DFT results

Crystal  Case  Method  d$_{TS}$(Ru-C), breaking bond [Å]  Rigid-slab imaginary frequency at the first-order saddle point, given as a positive number [cm^-1]  net adsorbate charge at the transition state from Bader analysis [e]  Zero-point energy correction to the forward activation energy [eV]
reaction Ru(cyclo[CCHCHCHCHCH])(tmm)* → Ru(tmm)* + cyclo[CCHCHCHCHCH]* on Ru(0001)  tmm: trimethylenemethane  rev-vdW-DF2  2.83  43  -1.01  -0.01